According to r2SCAN, harmonic, ErCuSb2 (No. 129) has a ⟨F⟩_Sb (r²SCAN) of 114 N/m.